Calculated properties

PBEsol+DMFT run on rhombohedral GaV₃O₆ [No. 146], in the unit cell of ScV₃O₆ finished: largest long-lived d-shell local moment in the paramagnetic state = 1.947 Bohr magnetons, largest instantaneous d-shell magnetic moment = 2.153 Bohr magnetons